Simulation summary

amorphous In-Ga oxide (In:Ga = 3:1), In atom (with a share of the trapped electrons; neighbours O at 2.19, 2.24, 2.27, 2.58 and 2.64 Å; nearest metal In at 3.08 Å; 1.48 Å from the defect) at an O vacancy (charge 0; the missing O was bonded to 3 In and 1 Ga; nearest metals In at 1.5 Å, In at 2.4 Å, Ga at 2.5 Å, In at 2.6 Å and In at 2.8 Å) / r2SCAN ΔSCF (remark: not checked against measurements; a learned potential made the glass; it may ionize in a larger cell; includes a lasting rearrangement of the glass) / core-level In 3d binding-energy shift (relative to its element's mean in the defect-free film): -0.60 eV
amorphous indium gallium zinc oxide with an atomic ratio of In:Ga:Zn = 3:1:2, metal with a share of the trapped electrons at an O vacancy holding one H (charge -1; with two electrons trapped on metals) / LAK ΔSCF on r2SCAN geometries (remark: not checked against measurements; a learned potential made the glass; without the cell's charged background, about 0.2 eV higher per unit of positive charge; most sites may ionize in a larger cell; some sites aren't minima in HSE06; some sites include a lasting rearrangement of the glass; most sites are probably less stable than at charge +1) / core-level In 3d binding-energy shift (relative to its element's mean in the defect-free film, mean over the 7 sites where it's bonded to 5 O): -0.36 eV